DFT results

[DFT (r2SCAN)] La2Ti3O9 in No. 164: ΔH_f = -3.52 eV per atom
[DFT (r2SCAN)] CoPdSb4 in No. 10: ΔH_f = -0.23 eV per atom